| crystal | symmetry | case | theory | out-of-plane strain ε⊥ for the (001) orientation [%] |
|---|---|---|---|---|
| ordered Hf0.8Zr0.2N | No. 87 | +1.6% (001) biaxial strain | r²SCAN | -0.627 |
| PbSnO2 | P4/nmm | -1.6% biaxial strain in the (001) plane | PBE+D3(BJ) | 1.754 |
| SnHfLaKO6 | No. 99 | +2.4% (001) biaxial strain | PBEsol | -1.249 |
| ordered Sn0.5Ge0.25Si0.25 | No. 115 | -1% (001) biaxial strain | PBEsol | 0.916 |
| LiPN2 | No. 122 | -0.5% (001) biaxial strain | PBE | 0.549 |
| AgO4I | No. 121 | +1% (001) biaxial strain | PBE+D3(BJ) | -1.182 |
| Pt3Fe | No. 123 | +1.5% (001) biaxial strain | PBEsol | -1.816 |
| ZrNi4As2 | P42/mnm | +2% biaxial strain in the (001) plane | PBEsol | -2.032 |
| Ba8Sb4OH2 | I4/mmm | -2.4% biaxial strain in the (001) plane | PBEsol | 1.215 |
| layered perovskite Ta2SrLi2O7 | No. 139 | -1.2% (001) biaxial strain | PBE | 1.475 |
| Ni2CaO4 | No. 88 | +3.6% (001) biaxial strain | PBEsol | -1.990 |
| VZrC2 | No. 123 | -1.5% (001) biaxial strain | PBEsol | 0.637 |
| ZrAgZnC2 | I-4m2 | -0.8% biaxial strain in the (001) plane | PBE | 0.581 |
| Fe3Co | No. 123 | -0.75% (001) biaxial strain | PBEsol | 0.883 |
| PdAs2 | No. 139 | +2.4% (001) biaxial strain | PBE+D3(BJ) | -2.741 |
| ordered TiGa0.5Al0.5 | No. 123 | +2.25% (001) biaxial strain | PBE | -2.391 |